Computed values

formula, system, method, remark, binding energy per atom against isolated adatoms (positive if bound) [eV], energy to detach one atom as an isolated adatom [eV]
a 5-atom Mo cluster on monolayer 1T-PtSe2, "lowest form found, unreacted with the surface", GGA-PBEsol, the same calculation in r2SCAN+rVV10 missed its lab check; rests on an intact structure that is metastable against reacting with the surface; the program warned about an electronic state, 1.93, 2.71